With rev-vdW-DF2, we obtain for the band of the umbrella of CH3 bonded to Ge (one mode per cell) at the reacting site after the step GeH3CH3(g) → GeH2CH3* + H* (at the two atoms of one dimer (bare Si and bare Si)) on clean Si(001)-2×1 (2.4 nm² cell) (remark: not checked against measurements; the product may have lower forms) a surface-normal component of the infrared intensity per cell of 0.1 km/mol.
Calculations on the band of the antisymmetric C-H stretch of CH3 bonded to N (the lower in wavenumber of 2 such; 4 modes per cell) at the reacting site after the step O-SiMe3* + SiH(NMe2)3 → O-SiH(NMe2)2* + SiMe3(NMe2) (earlier: SiMe3(NMe2) binds at O-H and loses NMe2 as HNMe2) on hydroxylated (101) face of α-cristobalite SiO2 with 4.9 OH nm⁻² present as single silanols (1.6 nm² cell) with GGA-PBEsol (remark: not checked against measurements; the product may have lower forms; rough, from few k-points) yield an infrared intensity per cell, sum of the two in-plane polarizations of 81 km/mol.